Simulation summary

amorphous InGaZnO4, Zn atom (bonded to 4 O; to 5 O without the defect; 2.86 Å from the defect) at interstitial H (charge -1; as H on metal; nearest metals Ga at 1.6 Å, Zn at 1.8 Å, Zn at 2.9 Å, Ga at 3.1 Å and Zn at 3.5 Å)
functional: LAK on r2SCAN geometries
remark: such values missed their lab check; a learned potential made the glass; usually not the lowest form at this charge; includes a lasting rearrangement of the glass
⁶⁷Zn quadrupole coupling constant (C_Q): -16.2 MHz